Calculated properties

When Zn2Ir (P-62m) is calculated with hybrid DFT (HSE06), the density of states within about 0.2 eV of the Fermi level is 0.249 states/eV per atom.
We ran optB88-vdW on Mo5W2Zr (I4/mmm) (on the lattice of TaW2Mo5) and found that its density of states within about 0.2 eV of the Fermi level is 0.540 states/eV per atom.